{"formula": "diniobium pentoxide", "sg": "#5", "lab value": "Nb2O5 (phase not stated): band gap = 3.4 eV (n-type)", "xc": "DD-r2SCANH with spin-orbit coupling", "calculated energy gap [eV]": 3.92}
{"formula": "manganese cobalt boride Mn₃Co₂₀B₆", "sg": "#225", "xc": "DFT-r2SCAN", "ΔHf [eV per atom]": -0.13}